First-principles data

r²SCAN gives Mg6SeS5 in C2/m a magnetic moment per atom of 0.0 μB per atom.
r²SCAN predicts that TiVMn3Fe4Si3 in P3m1, #156 has a cell volume per atom of 11 Å3/atom.
HSE predicts that BeAl2SiO6 in P21/c has a calculated minimum direct band gap of 6.95 eV.
r²SCAN gives MgTi5B4N4 in R-3m, #166 a magnetic moment per atom of 0.0 μB per atom.